formula, symmetry, method, result
Ba-Sr-Ir compound BaSr3Ir, No. 4, r2SCAN+rVV10, mean Bader charge (Ba) 0.65 e; mean Bader charge (Sr) 0.72 e; mean Bader charge (Ir) -2.79 e
TlNi2S2, I4/mmm, r2SCAN meta-GGA, mean Bader charge (Tl) 0.63 e; mean Bader charge (Ni) 0.53 e; mean Bader charge (S) -0.84 e